First-principles data

When an O atom (bonded to 2 In and 2 Zn; 3.89 Å from the defect) at interstitial H (charge +1; as a hydroxyl; nearest metals Ga at 2.3 Å, In at 2.5 Å, In at 2.8 Å, In at 3.1 Å and Zn at 3.2 Å) in amorphous phase of InGaZnO4 (3 K/ps quench) is calculated with HSE06 on r2SCAN geometries (remark: such values missed their lab check; a learned potential made the glass; the sign means little, as η is near 1), the quadrupole coupling C_Q of ¹⁷O is 2.03 MHz.

When the reaction O-H* + MoOCl4 → O-MoOCl3* + HCl on a-SiO2 (4.1 OH/nm²) (1.45 nm² cell, gas at 10 Pa) is calculated with transition-state theory on HSE06-D3(BJ)//r2SCAN+rVV10 (remark: not checked against measurements; one patch of a glass that a learned potential made; the slab has a lower form), the Arrhenius activation energy of desorption of the gaseous product (250 °C) is 0.37 eV and the log10 of the rate constant of desorption of the gaseous product in s⁻¹ (250 °C) is 12.3.